MgCd2Te2S (Imm2) / PBEsol (remark: doubtful: it relaxed to a cell whose proportions differ from the given one's by over 8%) / hole mass (harmonic mean over directions): 0.566 m_e / energy of mixing from MgCd2S3 and MgCd2Te3 in the Imm2 structure: 3.848 meV/atom